Task: estimate the WC result for L21 CrCo2In.
Answer: cell volume per atom 12.8 Å³/atom

Q: What does r²SCAN give for the Ru-Pt compound Ru2Pt3 (R-3m)?
A: The cell volume per atom is 14.6 Å³/atom.

Task: estimate the GAM result for VCoGe2 (vanadium cobalt germanide) (P4/nmm).
Answer: cell volume per atom 13.1 Å³/atom

Q: What does r²SCAN give for HfTiGe4 (hafnium titanium germanide) (Amm2)?
A: The cell volume per atom is 16.9 Å³/atom.

Task: estimate the r²SCAN result for Co2V2Se3S3 (Pm) (m/n superlattice, m = 1, n = 1).
Answer: cell volume per atom 16.3 Å³/atom

Q: What does LDA give for the Pd-Ni-Cu compound Pd4NiCu3 (P4/mmm)?
A: The cell volume per atom is 12.5 Å³/atom.

Task: estimate the PBEsol result for the Ta-Nb-Co compound TaNbCo6 (P4/mmm) (m/n superlattice, m = 2, n = 2).
Answer: cell volume per atom 11.5 Å³/atom

Task: estimate the PBEsol result for Hg2Ge2SeS (P21/m) (m/n superlattice, m = 2, n = 2).
Answer: cell volume per atom 22.6 Å³/atom

Task: estimate the r²SCAN result for YHf2C3 (yttrium hafnium carbide) (P-3m1).
Answer: cell volume per atom 13.6 Å³/atom

Task: estimate the EAM (force field) result for the Ta-Co compound TaCo (Pm-3m) (remark: not the ground state).
Answer: cell volume per atom 14.1 Å³/atom

Task: estimate the PBEsol result for ZnWN2 (zinc tungsten nitride) (P63mc).
Answer: cell volume per atom 10.5 Å³/atom

Q: What does SevenNet-l3i5 (machine-learned potential) give for Co4Al4GaGe (cobalt aluminum gallium germanide) (P-3m1) (m/n superlattice, m = 1, n = 1)?
A: The cell volume per atom is 13.6 Å³/atom.